Simulation summary

Compound & Space group & System & Method & Remark & Result \\
\hline
H_i defect in amorphous In-Ga oxide, cation ratio In:Ga = 1:1 & - & 180-atom supercell, sample 3 & HSE06 + transition-state theory with r²SCAN prefactors & a learned potential made the glass; the activation energy is too high, to judge by measurements & log10 of the diffusion pre-exponential factor D$_0$ in cm²/s, charge state +1, 100 to 400 °C -0.7 \\
amorphous SiO2 with 2.1 OSiMe3 and 2.1 OH per nm² & - & O atom (in C3H6O; bonded to C, and to Si of the surface) of reacted acetone (turned into C4H9O (with CH3 from the slab, on Si)), coverage 0.69 per nm² & HSE06 ΔSCF on r²SCAN+rVV10 geometries & not checked against measurements; one small patch, and a learned potential made the glass; the surface is metastable, as it has a lower form; other products may be lower & core-level O 1s binding-energy shift (relative to O bonded to C in gaseous acetone) -1.37 eV \\
zircon (ZrSiO$_4$) & - & S atom occupying an O lattice site, growth conditions chosen to minimise the dopant's formation energy, chemical potentials of -0.29 eV (S) and -3.34 eV (O) referenced to the elements & r²SCAN with HSE06 band edges & an unsure finite-size correction; not checked against measurements & formation energy at the VBM for charge state +4 -3.60 eV \\
rearranged bare monoclinic ZrO$_2$(001) after replacement of 5.6 O/nm² with 2 Br each & - & 1.07 nm² supercell & RPBE//r²SCAN+rVV10 & a rebuilt layer, which a real surface needn't reach & vacuum-level shift ΔE$_{vac}$ from the unmodified surface, with the slab-interior potential as reference 0.73 eV \\
rocksalt magnesium oxide & - & defect pair of a B atom occupying a Mg lattice site and a B atom occupying a Mg lattice site, charge -1, spin 1/2, about C2v symmetry, nucleus: O with 5 Mg at 1.91 to 2.06 Å, 2.54 Å from the atom with the most spin, mean of 2 alike & DD-PBE0 on HSE06 geometries & - & Fermi contact hyperfine coupling a$_{iso}$ of ¹⁷O -105 MHz; ¹⁷O dipolar hyperfine coupling T (A∥ = a$_{iso}$ + 2T) -12.2 MHz; nuclear quadrupole coupling constant of ¹⁷O 2.29 MHz; local spin population from Voronoi analysis 0.081 electrons \\
amorphous phase of In-Ga-Zn-O with 2:1:1 cation stoichiometry & - & Ga atom (bonded to 4 O; 3.46 Å from the defect) at an O vacancy (charge +2; the missing O was bonded to 3 In and 1 Zn; nearest metals In at 2.2 Å, In at 2.4 Å, In at 2.4 Å, Zn at 2.9 Å and Ga at 3.5 Å) & r²SCAN & such values missed their lab check; a learned potential made the glass; includes a lasting rearrangement of the glass & ⁷¹Ga quadrupole coupling C_Q (eQV_zz/h) 18.4 MHz; electric field gradient asymmetry parameter 0.54 \\
p(2×2) asymmetric-dimer model of clean Si(100) & - & one impact of a neutral 50 eV Xe atom, perpendicular incidence, nominal impact point 0.1 Å from the topmost Si, incidence axis 0.10 Å from Si in the top layer and 1.82 Å from Si 1.4 Å below that layer, T$_s$ = 0 K, evaluated at the projectile's force maximum & r²SCAN molecular dynamics & one trajectory, not a mean & force F exerted on the projectile 28.7 eV/Å; instantaneous distance of the projectile from the nearest silicon atom 1.83 angstrom; kinetic energy (KE) of the impinging particle 34.46 eV \\
Ir(acac)3* ⟶ Ir(CH$_3$C(O)CC(CH$_3$)O)(acac)2* + H* over Ir(111) at a precoverage of 11.2 Al nm⁻² & - & 1.61 nm² cell, acac: acetylacetonate & harmonic transition-state theory on RPBE//rev-vdW-DF2 & the surface itself rearranges; the layer rearranges into a higher form than its reference, and a lower one may exist; the search may have missed a lower arrangement of the layer; may be too fast, as any rise to the separated fragments isn't counted & log₁₀ of the surface reaction probability per collision from the gas phase at 300 °C -25.1 \\
c-boron nitride & - & defect pair of a N vacancy defect and a Be atom occupying a B lattice site, global-minimum configuration found for each charge state & r²SCAN & not checked against measurements & (1+/0) CTL above the VBM 0.64 eV; pressure derivative of the (+1/0) level position above the valence-band maximum -18 meV/GPa; pressure coefficient of the (+1/0) transition level relative to the conduction band, as depth below the CBM 22 meV/GPa \\
TiRu & Pm$\bar{3}$m & vacancy-mediated Mn diffusion, replacing titanium, with a titanium-site vacancy as its partner & RPBE on r²SCAN geometries & not checked against measurements; may not be converged with the cell's size & binding energy of the solute–vacancy pair (positive values mean binding) -0.21 eV \\
Ge(110) surface with each topmost Ge atom bonded to one H atom & - & etch step (*Ge)(*GeH)2Ge(OCH3) + H2O(g) → (*Ge)(*GeH)Ge(OCH3)(OH) + *GeH2 (H2O breaking the Ge-Ge chain bond), cell area 1.36 nm² & HSE06-D3(BJ)//r²SCAN+rVV10 & its k-points omit Γ, so the gap may be too wide & calculated thin-slab bandgap (before the etch step, surface states included) 2.48 eV; energy of the highest occupied state of the initial slab, referenced to vacuum -5.02 eV; position of the slab's lowest empty level prior to reaction, with the vacuum level set to zero -2.53 eV; calculated E$_g$ of the thin slab at the TS, surface states included 2.34 eV; calculated HOMO–LUMO gap of the thin slab with the reaction products adsorbed, including surface states 2.42 eV \\
hydroxylated α-Al$_2$O$_3$ (0001) with a bridging OH density of 15.3 nm⁻² & - & reaction O-H* + SiMe(OMe)3 → O-SiMe(OMe)2* + MeOH (first ligand exchange), cell area 1.37 nm² & HSE06-D3(BJ)//r²SCAN+rVV10 & not checked against measurements & binding energy of the reactant to the surface (negative if bound) -0.94 eV; energy of the separated products relative to the separated reactants -0.49 eV; ΔE$_{rxn}$ (separated reactants → separated products, best site found) -0.67 eV; energy change on going from infinitely separated reactants to surface-bound products, before any desorb -1.15 eV; desorption energy of the gas-phase product 0.65 eV \\
InGaZnO$_4$ in the amorphous state & - & Ga atom (bonded to 5 O; 3.29 Å from the defect) at an O vacancy with one H 2.1 Å away (charge -1; as H on metal; the missing O was bonded to 1 Ga and 2 Zn; the metals nearest to the vacant site are Zn at 1.4 Å, Ga at 1.6 Å, Zn at 2.8 Å, Zn at 3.4 Å and Zn at 3.6 Å) & r²SCAN & not checked against measurements; a learned potential made the glass; metals trap two of the electrons, and in HSE06 such forms are almost never as stable as charge +1; without the cell's charged background, about 0.2 eV higher per unit of positive charge; with the core hole its sign may differ & initial-state ΔBE(Ga 1s) vs. the Ga mean in the defect-free film -0.50 eV; change in the atom's initial-state Ga 1s binding energy on introducing the defect 0.18 eV \\
amorphous In-Ga oxide (In:Ga = 2:1) & - & O atom (bonded to 3 In and 1 Ga at 1.98 to 2.14 Å), defect-free, quenched sample 8 & HSE06 on r²SCAN geometries & such values missed their lab check; a learned potential made the glass & C_Q (e²qQ/h) of ¹⁷O 1.79 MHz \\
HfO$_2$(001) (monoclinic, aminated, 3.8 bridging NH$_2$ + 3.8 bridging OH per nm²) & - & C atom (in C6O6W; bonded to O and W; C-O 1.15 Å, C-W 2.02 Å) of reacted W(CO)6 (turned into C6H2NO6W (with NH2 from the slab, on Hf)), surface coverage 0.95 nm⁻² & r²SCAN ΔSCF on r²SCAN+rVV10 geometries & its lab check passed, but had no case like this; the surface is metastable, as it has a lower form; other products may be lower & BE(C 1s) relative to E$_{vac}$ of the surface prior to adsorption (single-line experimental calibration) 290.90 eV \\
reaction SiHBr$_3$* → SiHBr$_2$* + Br* on Si-terminated ZrSi$_2$(021) (axes c < a < b) & - & - & harmonic transition-state theory on rev-vdW-DF2 & this method missed its lab check on barriers; the saddle is mainly another motion than the bond's breaking & log10 of the forward rate coefficient in s⁻¹ at 200 °C 11.1; log10 of the forward rate coefficient in s⁻¹ at 300 °C 11.4; log10 of the forward rate coefficient in s⁻¹ at 400 °C 11.5; common logarithm of the rate constant of the back reaction in s⁻¹ per site, at 300 °C and unit coverages -3.7; log₁₀ of the surface reaction probability per collision from the gas phase at 300 °C -1.3 \\